{"formula": "Al3Cu2Pt", "sg": "P4/mmm", "case": "sheared by +1.12% between the [001] and [100] axes", "xc": "DFT (r2SCAN)", "mean nearest-neighbour distance [angstrom]": 2.587, "shortest Pt–neighbor distance in the first coordination shell [angstrom]": 2.620, "longest Pt–X distance (X = first-shell neighbor) [angstrom]": 3.102}
{"formula": "NiFeMn4B4", "sg": "C2/m", "case": "fixed W4FeNiB4 cell", "xc": "DFT-PBEsol", "mean nearest-neighbour distance [angstrom]": 2.044, "average Mn-site bond length (15 nearest neighbors) [angstrom]": 2.609}
{"formula": "GaS", "case": "atomically thin sheet, +3.6% in-plane biaxial strain", "xc": "DFT-PBE", "mean nearest-neighbour distance [angstrom]": 2.412, "out-of-plane distance between the outermost atoms [angstrom]": 4.518, "shortest Ga–neighbor distance in the first coordination shell [angstrom]": 2.412, "longest Ga–X distance (X = first-shell neighbor) [angstrom]": 2.473}
{"formula": "Ni3Pd3CoMn", "sg": "P-4m2", "case": "(001) in-plane biaxial strain of +1%, no out-of-plane cell relaxation", "xc": "DFT-PBEsol", "mean nearest-neighbour distance [angstrom]": 2.596, "shortest Ni–neighbor distance in the first coordination shell [angstrom]": 2.584, "longest Ni–X distance (X = first-shell neighbor) [angstrom]": 2.631}
{"formula": "Ge2Sb2Te5", "sg": "Cm", "case": "+3% uniaxial strain along [001], other dimensions held", "xc": "DFT (r2SCAN)", "mean nearest-neighbour distance [angstrom]": 2.817, "shortest Te–neighbor distance in the first coordination shell [angstrom]": 2.704, "longest Te–X distance (X = first-shell neighbor) [angstrom]": 3.524}
{"formula": "ordered Hf0.75Zr0.25Se2", "sg": "C2/m", "case": "(100) in-plane biaxial strain of +2%, no out-of-plane cell relaxation", "xc": "r2SCAN+D3(BJ)", "mean nearest-neighbour distance [angstrom]": 2.681, "shortest Hf–neighbor distance in the first coordination shell [angstrom]": 2.678, "longest Hf–X distance (X = first-shell neighbor) [angstrom]": 2.683}
{"formula": "Pt3PdGe2Si2", "sg": "Pm", "case": "(001) in-plane biaxial strain of +2.4%, no out-of-plane cell relaxation", "xc": "DFT-PBE", "mean nearest-neighbour distance [angstrom]": 2.493, "shortest Si–neighbor distance in the first coordination shell [angstrom]": 2.444, "longest Si–X distance (X = first-shell neighbor) [angstrom]": 3.061}
{"formula": "ordered Ge0.5Si2.5N4", "sg": "Pm", "case": "uniaxially strained by +3% along [010], zero transverse strain", "xc": "DFT-PBE", "mean nearest-neighbour distance [angstrom]": 1.759, "shortest N–neighbor distance in the first coordination shell [angstrom]": 1.732, "longest N–X distance (X = first-shell neighbor) [angstrom]": 1.856}
{"formula": "FePt2Pd", "sg": "P4/mmm", "case": "on the lattice of FePt2Ni", "xc": "DFT-PBEsol", "mean nearest-neighbour distance [angstrom]": 2.631, "average Pd-site bond length (12 nearest neighbors) [angstrom]": 2.652}
{"formula": "Ag3Hg", "sg": "Pm-3m", "case": "fixed HgTi3 cell", "xc": "DFT (LDA)", "mean nearest-neighbour distance [angstrom]": 2.855, "average Ag-site bond length (12 nearest neighbors) [angstrom]": 2.855}
{"formula": "GaSb2P2As", "sg": "P3m1", "case": "fixed GaAl2P2As cell", "xc": "DFT (LDA)", "mean nearest-neighbour distance [angstrom]": 2.526, "average Sb-site bond length (4 nearest neighbors) [angstrom]": 2.598}
{"formula": "ZnK2SiSe4", "sg": "I-4", "case": "fixed K2CdSiSe4 cell", "xc": "DFT-PBE", "mean nearest-neighbour distance [angstrom]": 2.643, "average Zn-site bond length (4 nearest neighbors) [angstrom]": 2.537}
{"formula": "Ba2TiMnO6", "sg": "P4/mmm", "case": "on the lattice of Sr2TiMnO6", "xc": "DFT-PBEsol", "mean nearest-neighbour distance [angstrom]": 2.061, "average Ba-site bond length (12 nearest neighbors) [angstrom]": 2.717}
{"formula": "Pt8CoFe2Mn", "sg": "Pmm2", "case": "fixed MnFe2CoNi8 cell", "xc": "DFT-PBE", "mean nearest-neighbour distance [angstrom]": 2.477, "average Pt-site bond length (12 nearest neighbors) [angstrom]": 2.517}
{"formula": "TaMoS3Se", "sg": "P3m1", "case": "+2% uniaxial strain along [1-100], other dimensions held", "xc": "rev-vdW-DF2", "mean nearest-neighbour distance [angstrom]": 2.469, "shortest Ta–neighbor distance in the first coordination shell [angstrom]": 2.454, "longest Ta–X distance (X = first-shell neighbor) [angstrom]": 2.601}
{"formula": "AlCr4N3", "sg": "P63/mmc", "case": "fixed Ti4AlN3 cell", "xc": "DFT-PBEsol", "mean nearest-neighbour distance [angstrom]": 2.140, "mean distance between the Cr site and its first-shell neighbors [angstrom]": 2.077}
{"formula": "BiSbSe3", "case": "atomically thin sheet, uniaxial strain of -2% parallel to the shortest primitive vector", "xc": "DFT-PBE", "mean nearest-neighbour distance [angstrom]": 2.871, "out-of-plane distance between the outermost atoms [angstrom]": 7.027, "shortest Bi–neighbor distance in the first coordination shell [angstrom]": 2.858, "longest Bi–X distance (X = first-shell neighbor) [angstrom]": 3.097, "resulting in-plane strain in the transverse direction [%]": 0.490}
{"formula": "Fe3RuC4", "sg": "R3", "case": "sheared by +3.38% between the [11-20] and [1-100] axes", "xc": "DFT-PBEsol", "mean nearest-neighbour distance [angstrom]": 1.886, "shortest C–neighbor distance in the first coordination shell [angstrom]": 1.867, "longest C–X distance (X = first-shell neighbor) [angstrom]": 2.025}
{"formula": "ordered BaZr0.5Ti0.5O3", "sg": "Fm-3m", "case": "(001) in-plane biaxial strain of +1.5%, no out-of-plane cell relaxation", "xc": "DFT-PBEsol", "mean nearest-neighbour distance [angstrom]": 2.187, "shortest Ti–neighbor distance in the first coordination shell [angstrom]": 1.974, "longest Ti–X distance (X = first-shell neighbor) [angstrom]": 2.011}
{"formula": "AgK5S3", "sg": "P-62m", "case": "fixed K5AgSe3 cell", "xc": "DFT-PBEsol", "mean nearest-neighbour distance [angstrom]": 2.909, "mean distance between the S site and its first-shell neighbors [angstrom]": 2.509}
{"formula": "Ti5HfC3N3", "sg": "Pm", "case": "sheared by +3% between the [001] and [010] axes", "xc": "DFT-PBE", "mean nearest-neighbour distance [angstrom]": 2.127, "shortest N–neighbor distance in the first coordination shell [angstrom]": 2.103, "longest N–X distance (X = first-shell neighbor) [angstrom]": 2.251}
{"formula": "W3NbSe4Te4", "sg": "Pm", "case": "sheared by +3% between the [010] and [100] axes", "xc": "PBE+D3(BJ)", "mean nearest-neighbour distance [angstrom]": 2.607, "shortest Te–neighbor distance in the first coordination shell [angstrom]": 2.714, "longest Te–X distance (X = first-shell neighbor) [angstrom]": 2.769}
{"formula": "SnO", "case": "atomically thin sheet, uniaxial strain of -0.5% parallel to the shortest primitive vector", "xc": "DFT (r2SCAN)", "mean nearest-neighbour distance [angstrom]": 2.223, "out-of-plane distance between the outermost atoms [angstrom]": 2.354, "shortest Sn–neighbor distance in the first coordination shell [angstrom]": 2.223, "longest Sn–X distance (X = first-shell neighbor) [angstrom]": 2.228, "resulting in-plane strain in the transverse direction [%]": 0.518}
{"formula": "ZnCdMgS3", "sg": "P3m1", "case": "(0001) in-plane biaxial strain of +2.4%, no out-of-plane cell relaxation", "xc": "DFT-PBE", "mean nearest-neighbour distance [angstrom]": 2.461, "shortest Zn–neighbor distance in the first coordination shell [angstrom]": 2.372, "longest Zn–X distance (X = first-shell neighbor) [angstrom]": 2.482}
{"formula": "BiSb3S6", "case": "sheet, +1.6% biaxial strain in its plane", "xc": "DFT (LDA)", "mean nearest-neighbour distance [angstrom]": 2.627, "out-of-plane distance between the outermost atoms [angstrom]": 6.381, "longest S–X distance (X = first-shell neighbor) [angstrom]": 3.027}
{"formula": "HfSiO4", "sg": "Fmmm", "case": "uniaxially strained by -2.4% along [010], zero transverse strain", "xc": "DFT (r2SCAN)", "mean nearest-neighbour distance [angstrom]": 1.706, "shortest Hf–neighbor distance in the first coordination shell [angstrom]": 1.895, "longest Hf–X distance (X = first-shell neighbor) [angstrom]": 1.923}
{"formula": "ordered In0.5Al1.5O3", "sg": "Cm", "case": "fixed InGa3O6 cell", "xc": "DFT-PBE", "mean nearest-neighbour distance [angstrom]": 1.891, "mean distance between the Al site and its first-shell neighbors [angstrom]": 1.992}
{"formula": "Sn3SrBa2O9", "sg": "P4/mmm", "case": "(001) in-plane biaxial strain of +3%, no out-of-plane cell relaxation", "xc": "DFT-PBEsol", "mean nearest-neighbour distance [angstrom]": 2.252, "shortest Ba–neighbor distance in the first coordination shell [angstrom]": 2.962, "longest Ba–X distance (X = first-shell neighbor) [angstrom]": 2.989}
{"formula": "NiYC2", "sg": "Amm2", "case": "(001) in-plane biaxial strain of -3%, no out-of-plane cell relaxation", "xc": "DFT (r2SCAN)", "mean nearest-neighbour distance [angstrom]": 1.801, "shortest Ni–neighbor distance in the first coordination shell [angstrom]": 1.895, "longest Ni–X distance (X = first-shell neighbor) [angstrom]": 1.954}
{"formula": "ordered Mn3Sn0.5Ge0.5C", "sg": "P4/mmm", "case": "(001) in-plane biaxial strain of -4.5%, no out-of-plane cell relaxation", "xc": "DFT-PBEsol", "mean nearest-neighbour distance [angstrom]": 1.980, "shortest Mn–neighbor distance in the first coordination shell [angstrom]": 1.814, "longest Mn–X distance (X = first-shell neighbor) [angstrom]": 1.904}
{"formula": "AgLi", "sg": "Pm-3m", "case": "fixed ScAg cell", "xc": "DFT-PBEsol", "mean nearest-neighbour distance [angstrom]": 2.929, "average Li-site bond length (8 nearest neighbors) [angstrom]": 2.929}
{"formula": "Hf2ZrS6", "sg": "R-3", "case": "+2% biaxial strain in the (0001) plane, other dimensions held", "xc": "PBE+D3(BJ)", "mean nearest-neighbour distance [angstrom]": 2.554, "shortest Zr–neighbor distance in the first coordination shell [angstrom]": 2.574, "longest Zr–X distance (X = first-shell neighbor) [angstrom]": 2.574}